First-principles data

Task: estimate the DFT-HSE06 result for Al2BP3 (space group Imm2, No. 44) (+2.25% (001) biaxial strain).
Answer: calculated E_gap 1.56 eV